{"compound": "barium manganese plutonium oxide (Ba3Mn2PuO9)", "space_group": "#164", "method": "r2SCAN+U", "plasma frequency [eV]": 0.91, "rms Fermi velocity [×10⁵ m/s]": 4.63, "resistivity times mean free path [×10⁻¹⁶ Ω m²]": 305, "lowest plasma frequency [eV]": 0.71, "highest plasma frequency [eV]": 1.21, "resistivity times mean free path along best axis [×10⁻¹⁶ Ω m²]": 182}